Simulation summary

According to r2SCAN+rVV10, Hf3Ta2Se9Te (P3m1) has a density of 7.858 g/cm³, a mean distance to the nearest neighbour of 2.651 Å, a lattice constant a of 3.669 Å, a lattice constant c of 31.46 Å and a mean distance from the Ta site to its 6 nearest neighbours of 2.667 Å.

According to PBEsol, Fe2CoNi (P4/mmm) has a density of 8.828 g/cm³, a mean distance to the nearest neighbour of 2.462 Å, a lattice constant a of 3.563 Å, a lattice constant c of 3.397 Å and a mean distance from the Co site to its 12 nearest neighbours of 2.481 Å.